## regular Si-Si bond near the SiO2/Si(001) interface, 1.6 Å into the Si from interface 2, at a site bonded to 1 O + 3 Si
TASK results
remark: one site in one model; shallow levels aren't counted
charge state stable for all Fermi levels in the Si band gap: 0.00 e

## vacant O site near the junction of Si4O5N2 with the (001) surface of Si, distance to interface 2 = 3.4 Å, in a-Si4O5N2, Si coordination number 2
r²SCAN results
remark: one site in one model; shallow levels aren't counted
charge state stable for all Fermi levels in the Si band gap: 0.00 e